Simulation summary

Ga1 Te1, nanosheet by DFT-PBE → mean electron mass 0.31 m_e
As1 In3 P2 (I-4m2), -0.8% (100) biaxial strain by DFT (r2SCAN) → mean electron mass 0.05 m_e
B1 Ga1 O2 S1 (Ima2), +3.6% shear deformation between [010] and [001] by DFT-PBEsol → mean electron mass 0.35 m_e
Ge5 N8 Si1 (R-3m), -3.6% [1-100] uniaxial strain by DFT (LDA) → mean electron mass 0.35 m_e
Al4 As1 P3 (Amm2), lattice parameters set to Al4P3Sb values by DFT (r2SCAN) → mean electron mass 0.32 m_e
WMoO6, sheet, -1% biaxial strain in its plane by DFT-PBEsol → mean electron mass 0.41 m_e
Cl1 N1 Pb1 Zn1 (P3m1), -1.5% (0001) biaxial strain by DFT (LDA) → mean electron mass 0.31 m_e
O4 Sn1 Zn3 (C2/m) by DFT (LDA) → mean electron mass 0.50 m_e
O6 Pb1 Sr1 Ti2 (Amm2), -3% (001) biaxial strain by DFT-PBE (remark: doubtful) → mean electron mass 0.92 m_e
CaH12O6Br2 (P321) by LAK → mean electron mass 0.41 m_e
S4 Se1 Zn5 (I-4m2), +2.4% (001) biaxial strain, out-of-plane dimension fixed by mBJ → mean electron mass 0.25 m_e
Ge3 Si2 Sn1 (I-4m2) by DFT-PBE (remark: doubtful: the gap is so narrow that the bands may be inverted) → mean electron mass 0.13 m_e